Task: estimate the r²SCAN result for an N vacancy plus H close to the interface between Al2SiO5 and the (0001) face of GaN (d = 0.8 Å into GaN, interface 2: N-polar GaN(000-1)/Al2SiO5) (remark: one site in one model; includes a wider rearrangement of the stack; the passivant doesn't stay bonded at the defect; its depth differs with its charge; not checked against measurements).
Answer: E_b (>0 bound) vs. interstitial H at 5.1 Å in GaN, E_F = E_VBM(GaN) 1.20 eV and energy gained by moving H from an interstitial site 5.1 Å into GaN to the bound site, E_F at the gap centre of GaN 1.46 eV

Task: estimate the r²SCAN result for S on N's site with added H near the interface of Al2O3 on GaN(0001) (4.1 Å into the GaN from interface 1, the Ga face, (0001), of GaN against Al2O3) (remark: one site in one model; its depth differs with its charge; not checked against measurements).
Answer: E_b (>0 bound) vs. interstitial H at 5.1 Å in GaN, E_F = E_VBM(GaN) 0.50 eV and energy gained by moving H from an interstitial site 5.1 Å into GaN to the bound site, E_F at the gap centre of GaN 0.50 eV